Computed values

## Ta2CoBa3O9 [No. 164]
DFT-PBEsol results
ΔHf: -2.84 eV atom⁻¹

## SnGeSi2O8 [P1], -3% biaxial strain in the (001) plane
DFT (r2SCAN) results
largest Ge–ligand distance in the first coordination shell: 1.755 Å
out-of-plane strain normal to (001): 1.181 %

## Ga16Rh7V6 [No. 225]
DFT-PBE results
cell volume per atom: 15.4 Å^3/atom

## Ru2BiRbO6 [No. 123]
DFT-PBE results
ΔHf: -1.03 eV atom⁻¹